Computed values

SiCl₂F₃I [Cmce, no. 64], external pressure of 0.5 GPa by HSE12s+SOC -> calculated bandgap 3.46 eV
CaIn2O4 [I4/mmm] by TASK -> calculated bandgap 1.72 eV [expt.: CaIn2O4 (Pnma): band gap = 3.2 eV (powder, approximate, RuO2-loaded photocatalyst)]
Ba₂LiAg₃Sn₄ [P4̄m2, no. 115] by MS-PBEl -> calculated bandgap 0.00 eV
B₇NP₆ [I4̄m2, no. 119], +3% (001) biaxial strain, out-of-plane dimension fixed by PBEsol -> calculated bandgap 0.51 eV
Ta₄Rh₄As₃P [Pm, no. 6] by HSE06 -> calculated bandgap 0.00 eV
Sc₂ZrAs₃ [I4/mmm, no. 139], at the lattice parameters of Sc₂TiAs₃ by HSE06 -> calculated bandgap 0.00 eV
Cl (elemental chlorine) [Cmce, no. 64], external pressure of 1.5 GPa by LDA -> calculated bandgap 2.44 eV
Mn2Pd12BiSb [I4/mmm], spins ferromagnetic by r²SCAN -> calculated bandgap 0.00 eV